Calculations on the reaction Co* + 2 Cl* + CO(g) → CoCl2(CO)(g) at the added Co atom (originally bonded to 4 Cl) on CoCl2(10-14) with one added CoCl2 unit (1.49 nm² cell) with HSE06-D3(BJ)//r2SCAN+rVV10 (remark: not checked against measurements; another spin state is close in energy) yield an overall reaction energy per atom removed of 1.35 eV.
Calculations on the reaction Y* + 3 F* + HI(g) → Y vacancy + YF2I(g) + HF(g) at a top Y atom (originally bonded to 8 F) on (010) YF3 surface (simulation cell with a 1.66 nm² cross-section parallel to the surface) with rev-vdW-DF2//r2SCAN+rVV10 (remark: r2SCAN+rVV10 missed its lab check on which materials etch) yield an overall reaction energy per atom removed of 5.72 eV.
Calculations on the etch reaction AlF3(s) + Hacac(g) → AlF2(acac)(g) + HF(g) of solid AlF3 in R-3c with rev-vdW-DF2//r2SCAN+rVV10 (remark: only r2SCAN+rVV10 has a lab check's verdict) yield an overall reaction energy per atom removed of 1.79 eV.
Calculations on the reaction Hf* + 4 F* + 2 Zn(C2H5)2(g) → Hf vacancy + HfF2(C2H5)2(g) + 2 ZnF(C2H5)(g) at a top Hf atom (originally bonded to 6 F) on (100) HfF4 surface (simulation cell with a 1.52 nm² cross-section parallel to the surface) with RPBE//r2SCAN+rVV10 (remark: r2SCAN+rVV10 missed its lab check on which materials etch) yield an overall reaction energy per atom removed of 3.07 eV.
Calculations on the reaction Zr* + 4 F* + 4 Zn(C2H5)2(g) → Zr vacancy + Zr(C2H5)4(g) + 4 ZnF(C2H5)(g) at a top Zr atom (originally bonded to already come out onto the surface, 6.4 Å from its site, and has 6 F) on fluorinated monoclinic ZrO2(-111), with 18.0 F per nm² (in a rebuilt form of the surface, 1.33 nm² cell) with HSE06-D3(BJ)//r2SCAN+rVV10 (remark: r2SCAN+rVV10 missed its lab check on which materials etch; the surface has many rebuilt forms, and lower ones may exist; the surface is metastable, as it has a lower form) yield an overall reaction energy per atom removed of 7.43 eV.
With RPBE//r2SCAN+rVV10, we obtain for the reaction La* + 3 F* + en(g) → La vacancy + LaF3(en)(g) (en = ethylenediamine) at a top La atom (originally bonded to 9 F) on (0001) LaF3 surface (simulation cell with a 1.33 nm² cross-section parallel to the surface) (remark: not checked against measurements) an overall reaction energy per atom removed of 1.93 eV.
With r2SCAN+rVV10, we obtain for the reaction Ru* + 3 Hacac(g) → Ru(acac)3(g) + 1.5 H2(g) at the added Ru atom (originally bonded to 3 Ru) on Ru(0001) (one adatom) (simulation cell with a 1.57 nm² cross-section parallel to the surface) (remark: not checked against measurements) an overall reaction energy per atom removed of -0.87 eV.
Calculations on the etch reaction MgO(s) + 2 CH3OH(g) → Mg(OCH3)2(g) + H2O(g) of solid MgO in Fm-3m with HSE06-D3(BJ)//r2SCAN+rVV10 (remark: only r2SCAN+rVV10 has a lab check's verdict) yield an overall reaction energy per atom removed of 3.47 eV.